PET-OMAD-S (machine-learned potential) predicts that Mo2 O5 S3 V1 W1 in Cm, no. 8 (remark: doubtful: it includes the strain energy of another functional's geometry) has an energy of mixing ΔE_mix (reference states: WMo2VS8 and WMo2VO8, both in space group Cm) of 47.41 meV per atom.

PET-OMAD-S (machine-learned potential) predicts that Mo2 O7 S1 V1 W1 in Cm, no. 8 (remark: doubtful: it includes the strain energy of another functional's geometry) has an energy of mixing ΔE_mix (reference states: WMo2VS8 and WMo2VO8, both in space group Cm) of 22.33 meV per atom.

PET-OMAD-S (machine-learned potential) predicts that Mo2 O2 S6 V1 W1 in Cm, no. 8 (remark: doubtful: it includes the strain energy of another functional's geometry) has an energy of mixing ΔE_mix (reference states: WMo2VS8 and WMo2VO8, both in space group Cm) of 52.57 meV per atom.